Simulation summary

| Formula | Space group | Method | Result |
|---|---|---|---|
| Sr2RuPdN (strontium ruthenium palladium nitride) | P4/mmm | r2SCAN meta-GGA | absorption cross section per unit volume of a small sphere in water from 400 to 700 nm 31 μm²/μm³; absorption cross section per unit volume of a small sphere in water from 700 to 1350 nm 8.1 μm²/μm³ |
| NiAlAm3S7 (nickel aluminum americium sulfide) | P6_3 | r2SCAN meta-GGA | net spin moment 1.50 μ_B/atom |